Task: estimate the an independent-particle absorption spectrum (r²SCAN, shifted to HSE06's gap) result for KUS3 [Pnma].
Answer: computed energy of the absorption threshold above the fundamental gap 0.02 eV, birefringence (λ = 589 nm) 0.123 and index of refraction at 589 nm 3.09

Q: What does DFT (r2SCAN) give for Cu2HgTiS4 [P-42m]?
A: The formation enthalpy is -0.75 eV/atom.

Task: estimate the DFT (r2SCAN) result for the (100) face of LiZrSe2 [Fd-3m].
Answer: E_vac − EF 3.51 eV

Q: What does DFT (r2SCAN) give for CuS2 [R3m]?
A: The r.m.s. velocity on the Fermi surface is 4.93 10⁵ m/s, the ħω_p,a is 4.13 eV, the ωp,b is 4.13 eV and the ωp (E ∥ c) is 3.67 eV.

Q: What does DFT (r2SCAN) give for MnFeSi2 [P21]?
A: The magnetic moment per atom is 0.77 Bohr magnetons per atom.

Task: estimate the r²SCAN+rVV10 result for (OF2)(PF5) [P1].
Answer: formation enthalpy -1.88 eV/atom

Task: estimate the DFT (r2SCAN) result for YMgAlB6 [Pmma] (spin-orbit: if heavy).
Answer: r2SCAN square-wire resistivity ρ (w = 8 nm, T = 300 K, any SOC correction included) 16.3 μΩ·cm

Task: estimate the DFT (r2SCAN) result for YCuSeS [P3m1].
Answer: incompressibility 72 GPa

Q: What does DFT (r2SCAN) give for the (010) surface of Ca3WN3 [Cmcm]?
A: The E_vac − EF is 1.95 eV.

Q: What does DFT (r2SCAN) give for ScZrTe3 [Imm2]?
A: The majority-minus-minority spin polarisation of the current is 0.00 %, the minimum plasma frequency over all directions is 2.08 eV, the largest principal plasma frequency is 3.69 eV, the electron mean free path–resistivity product λρ_0 is 25.5 10⁻¹⁶ Ω m², the resistivity–mean free path product along the most favorable axis is 17.7 10⁻¹⁶ Ω m² and the ρλ figure of merit along the least favorable axis is 49.4 10⁻¹⁶ Ω m².

Q: What does DFT (r2SCAN) give for ZnBeGe2N4 [I-4] (remark: without LO-TO splitting)?
A: The highest phonon wavenumber at q = 0 (without LO–TO splitting) is 765 1/cm.

Q: What does DFT (r2SCAN) give for Na4WO5 [P-1]?
A: The shear modulus is 50 GPa and the Young's modulus is 122 GPa.